RPBE ΔSCF on r²SCAN+rVV10 geometries gives a surface Ru atom (bonded to 2 H and 9 Ru, and to O of the adsorbate; level with the adsorbate-free surface's top heavy atom; one of 3 alike) beside reacted atomic O (turned into OH (with H from the slab, on Ru)) on Ru(0001) surface with a monolayer of hydrogen adsorbed at fcc hollow sites (coverage 0.99 per nm²) (remark: other products may be lower) a binding energy of the Ru 3d5/2 photoemission line (zero at the Fermi level, calibrated using one measured line) of 279.98 eV and a ΔBE(Ru 3d5/2) vs. the substrate peak of -0.01 eV.